RhBr3 (C2/m): calculated and measured properties

Density
- calculated, r2SCAN+rVV10: 5.5 g/cm³
- calculated, HSE06+D3: 5.313 g/cm³
- expt.: 5.56 g/cm³ (monoclinic)

Formation energy
- calculated, r2SCAN+rVV10: -0.563 eV/atom
- expt.: -50 kcal/mol, or -0.542 eV/atom (formation enthalpy, 298 K)